First-principles data

monoclinic KYSiS4 (P2_1)
functional: DFT-r2SCAN
depth of the in-gap state of the self-trapped hole: 1.69 eV
stabilisation energy of the self-trapped hole relative to the delocalised hole: 0.42 eV

monoclinic GePN3 (P2_1)
functional: DFT-r2SCAN
depth of the in-gap state of the self-trapped hole: 1.26 eV
stabilisation energy of the self-trapped hole relative to the delocalised hole: 0.39 eV

tetragonal CsBrO4 (I4_1/amd)
functional: r2SCAN+rVV10
depth of the in-gap state of the self-trapped hole: 2.27 eV
stabilisation energy of the self-trapped hole relative to the delocalised hole: 0.847 eV

tetragonal Li2BeGeO4 (I-4)
functional: DFT-r2SCAN
depth of the in-gap state of the self-trapped hole: 2.33 eV
stabilisation energy of the self-trapped hole relative to the delocalised hole: 0.82 eV

monoclinic Y3BiS6 (P2_1/m)
functional: DFT-r2SCAN
depth of the in-gap state of the self-trapped hole: 1.23 eV
stabilisation energy of the self-trapped hole relative to the delocalised hole: 0.336 eV

triclinic CeHf7O16 (P1)
functional: DFT-r2SCAN
depth of the in-gap state of the self-trapped hole: 1.65 eV
stabilisation energy of the self-trapped hole relative to the delocalised hole: 0.65 eV

KPO3 (Pnma)
functional: DFT-r2SCAN
depth of the in-gap state of the self-trapped hole: 2.63 eV
stabilisation energy of the self-trapped hole relative to the delocalised hole: 1.068 eV

monoclinic Ta12MoO33 (C2)
functional: DFT-r2SCAN
depth of the in-gap state of the self-trapped hole: 2.06 eV
stabilisation energy of the self-trapped hole relative to the delocalised hole: 0.76 eV

GeC6P2H18Cl4 (P21/c)
functional: r2SCAN+rVV10
depth of the in-gap state of the self-trapped hole: 3.35 eV
stabilisation energy of the self-trapped hole relative to the delocalised hole: 0.786 eV

Sr4CaCl10 (Immm)
functional: DFT-r2SCAN
depth of the in-gap state of the self-trapped hole: 3.01 eV
stabilisation energy of the self-trapped hole relative to the delocalised hole: 1.102 eV

orthorhombic Ag2GeO3 (P2_12_12_1)
functional: DFT-r2SCAN
depth of the in-gap state of the self-trapped hole: 0.46 eV
stabilisation energy of the self-trapped hole relative to the delocalised hole: 0.04 eV
depth of the small hole polaron state localised on oxygen: 0.00 eV

Sr2ScGaO5 (Ima2)
functional: DFT-r2SCAN
depth of the in-gap state of the self-trapped hole: 1.59 eV
stabilisation energy of the self-trapped hole relative to the delocalised hole: 0.45 eV
depth of the small hole polaron state localised on oxygen: 1.59 eV

tetragonal NaI3O8 (P-4)
functional: DFT-r2SCAN
depth of the in-gap state of the self-trapped hole: 2.13 eV
stabilisation energy of the self-trapped hole relative to the delocalised hole: 0.60 eV
depth of the small hole polaron state localised on oxygen: 2.13 eV

monoclinic SmY15O24 (C2)
functional: DFT-r2SCAN
depth of the in-gap state of the self-trapped hole: 1.47 eV
stabilisation energy of the self-trapped hole relative to the delocalised hole: 0.518 eV

B3 MgO
functional: r2SCAN+rVV10
depth of the in-gap state of the self-trapped hole: 1.56 eV
stabilisation energy of the self-trapped hole relative to the delocalised hole: 0.57 eV

orthorhombic perovskite CdHfO3
functional: DFT-r2SCAN
depth of the in-gap state of the self-trapped hole: 1.46 eV
stabilisation energy of the self-trapped hole relative to the delocalised hole: 0.481 eV

Cs3(SeH)Se (P21/c)
functional: r2SCAN+rVV10
depth of the in-gap state of the self-trapped hole: 0.86 eV
stabilisation energy of the self-trapped hole relative to the delocalised hole: 0.391 eV

rhombohedral K3CuS2 (R-3c)
functional: DFT-r2SCAN
depth of the in-gap state of the self-trapped hole: 0.86 eV
stabilisation energy of the self-trapped hole relative to the delocalised hole: 0.38 eV

wadeite-type K2TiSi3O9
functional: DFT-r2SCAN
depth of the in-gap state of the self-trapped hole: 2.32 eV
stabilisation energy of the self-trapped hole relative to the delocalised hole: 0.881 eV

triclinic K3SnO3(NH2) (P-1)
functional: DFT-r2SCAN
depth of the in-gap state of the self-trapped hole: 2.58 eV
stabilisation energy of the self-trapped hole relative to the delocalised hole: 0.951 eV

monoclinic Sr2ScSbO6 (P2_1/c)
functional: DFT-r2SCAN
depth of the in-gap state of the self-trapped hole: 1.43 eV
stabilisation energy of the self-trapped hole relative to the delocalised hole: 0.473 eV

TlBa3I7 (Cmcm)
functional: r2SCAN+rVV10
depth of the in-gap state of the self-trapped hole: 1.26 eV
stabilisation energy of the self-trapped hole relative to the delocalised hole: 0.548 eV

rhombohedral K2Ca2(CO3)3 (R3)
functional: r2SCAN+rVV10
depth of the in-gap state of the self-trapped hole: 2.43 eV
stabilisation energy of the self-trapped hole relative to the delocalised hole: 1.095 eV

trigonal Na2SO3 (P-3)
functional: DFT-r2SCAN
depth of the in-gap state of the self-trapped hole: 3.11 eV
stabilisation energy of the self-trapped hole relative to the delocalised hole: 1.31 eV

orthorhombic Li5ReN4 (Pmmn)
functional: DFT-r2SCAN
depth of the in-gap state of the self-trapped hole: 0.71 eV
stabilisation energy of the self-trapped hole relative to the delocalised hole: 0.21 eV

orthorhombic K2C2O4 (Pbam)
functional: r2SCAN+rVV10
depth of the in-gap state of the self-trapped hole: 3.19 eV
stabilisation energy of the self-trapped hole relative to the delocalised hole: 1.20 eV

gahnite (ZnAl2O4)
functional: DFT-r2SCAN
depth of the in-gap state of the self-trapped hole: 1.00 eV
stabilisation energy of the self-trapped hole relative to the delocalised hole: 0.225 eV

perovskite LaYO3
functional: DFT-r2SCAN
depth of the in-gap state of the self-trapped hole: 1.52 eV
stabilisation energy of the self-trapped hole relative to the delocalised hole: 0.43 eV
depth of the small hole polaron state localised on oxygen: 1.52 eV

bixbyite In2O3 (Ia-3)
functional: DFT-r2SCAN
depth of the in-gap state of the self-trapped hole: 1.11 eV
stabilisation energy of the self-trapped hole relative to the delocalised hole: 0.338 eV

delafossite LaCuO2 (R-3m)
functional: DFT-r2SCAN
depth of the in-gap state of the self-trapped hole: 1.03 eV
stabilisation energy of the self-trapped hole relative to the delocalised hole: 0.42 eV

monoclinic SrTi(PO4)2 (C2/c)
functional: DFT-r2SCAN
depth of the in-gap state of the self-trapped hole: 2.25 eV
stabilisation energy of the self-trapped hole relative to the delocalised hole: 0.94 eV

CaGeO3 wollastonite (P-1)
functional: DFT-r2SCAN
depth of the in-gap state of the self-trapped hole: 2.05 eV
stabilisation energy of the self-trapped hole relative to the delocalised hole: 0.74 eV